Calculations on Hf-site Re in baddeleyite-type HfO2 (net spin 3 μB at charge -2 and 2 μB at charge -3, in a metastable form at charge -3) with DFT-r2SCAN (remark: one charge is never the lowest (negative U); the spin is unsure; one charge would lose its carrier to a band; from an extrapolated curve; such values missed their lab check) yield a relaxation energy in charge state -3, from the equilibrium geometry of charge state -2 of 0.73 eV and a Huang–Rhys factor S for relaxation in charge state -3 from the geometry of charge state -2 of 28.
With r2SCAN+rVV10 on rescaled rev-vdW-DF2 geometries, we obtain for I in place of one Si atom 2.6 Å below the Si-terminated MnP-type RhSi(011) surface (axes b < a < c) (remark: the same calculation in rev-vdW-DF2 missed its lab check on pure metals; reference state: a whole plane shifted sideways, so it may depend on the slab's size) an energy of the impurity at this site relative to the same kind of site 4.2 Å deep (negative means more stable here) of 0.55 eV.